DFT results

Calculations on tetragonal La-Ag-Al compound LaAg₂Al₂ (I4/mmm) (at 6 GPa) with OFR2 yield an average DOS within approximately ±0.2 eV of the Fermi level of 0.607 states/eV per atom.
With DFT (PBEsol), we obtain for tetragonal Nb-W-Pd compound NbW₂Pd₃ (P4/mmm) an average DOS within approximately ±0.2 eV of the Fermi level of 0.663 states/eV per atom, a polycrystalline shear modulus in the Voigt-Reuss-Hill approximation of 112.8 GPa, a Hill-averaged Young's modulus of 295.0 GPa, an elastic stiffness c11 of 508.7 GPa, an elastic stiffness c12 of 82.01 GPa and an elastic stiffness c13 of 182.3 GPa.
Calculations on tetragonal Zr-Nb-Pd compound Zr₂Nb₂Pd (I4/mmm) with SCAN yield an average DOS within approximately ±0.2 eV of the Fermi level of 0.881 states/eV per atom.
With DFT (PBEsol), we obtain for In2Ga2N3Sb (R3m) (at 8 GPa) an average DOS within approximately ±0.2 eV of the Fermi level of 0.192 states/eV per atom.
With DFT (PBEsol), we obtain for tetragonal Y₂CoNiB₂N₂ (P4̄m2) an average DOS within approximately ±0.2 eV of the Fermi level of 0.343 states/eV per atom, a polycrystalline shear modulus in the Voigt-Reuss-Hill approximation of 114.9 GPa, a Hill-averaged Young's modulus of 290.3 GPa, an elastic stiffness c11 of 313.6 GPa, an elastic stiffness c12 of 161.5 GPa and an elastic stiffness c13 of 126.8 GPa.
With DFT-LDA, we obtain for cubic Mn-Ga compound MnGa (P2₁3) (at 10 GPa) an average DOS within approximately ±0.2 eV of the Fermi level of 0.936 states/eV per atom, a near-EF spin polarization of -24.64 % and a maximum local spin moment of 2.025 μB.
With WC, we obtain for La2YO3 (P-3m1) an average DOS within approximately ±0.2 eV of the Fermi level of 0.455 states/eV per atom.
Calculations on trigonal Ta₄Ga₂CN (P3̄m1) (on the lattice of Ta4Al2CN) with HSE06 hybrid DFT (remark: doubtful: the k-mesh, or the interpolation on it, may be too coarse) yield an average DOS within approximately ±0.2 eV of the Fermi level of 0.234 states/eV per atom.
With rev-vdW-DF2, we obtain for hexagonal manganese germanide (Mn₂Ge) (P6₃/mmc) an average DOS within approximately ±0.2 eV of the Fermi level of 0.962 states/eV per atom, a near-EF spin polarization of -19.46 % and a maximum local spin moment of 2.250 μB.
Calculations on trigonal barium yttrium zinc germanide (BaYZn₂Ge₂) (P3̄m1) with vdW-DF3-opt2 yield an average DOS within approximately ±0.2 eV of the Fermi level of 0.602 states/eV per atom.
With rSCAN, we obtain for tetragonal Al-Sc-Sn compound Al₂ScSn (P4/mmm) an average DOS within approximately ±0.2 eV of the Fermi level of 0.490 states/eV per atom.
With r2SCAN+SOC, we obtain for tetragonal strontium rhodium germanide (SrRhGe₃) (I4mm) (at 7.5 GPa) an average DOS within approximately ±0.2 eV of the Fermi level of 0.318 states/eV per atom.
Calculations on monoclinic AuAsTe₄ (C2/m) (+0.75% uniaxial strain along [100]) with r2SCAN meta-GGA yield an average DOS within approximately ±0.2 eV of the Fermi level of 0.496 states/eV per atom, a strain energy of 0.175 meV atom⁻¹ and a uniaxial stress (+ tensile, − compressive) of 0.299 GPa.
With revTPSS, we obtain for orthorhombic Mo-Al compound MoAl (Pmma) (on the lattice of MoPt) an average DOS within approximately ±0.2 eV of the Fermi level of 0.566 states/eV per atom and an average Fermi velocity of 5.402 10⁵ m/s.
Calculations on tetragonal Ca-La-Rh compound Ca₂La₂Rh (P4/mmm) with HSE06 hybrid DFT yield an average DOS within approximately ±0.2 eV of the Fermi level of 0.753 states/eV per atom.
Calculations on PtAl4 (I4/mmm) (on the lattice of CoAl4) with r2SCAN meta-GGA yield an average DOS within approximately ±0.2 eV of the Fermi level of 0.309 states/eV per atom.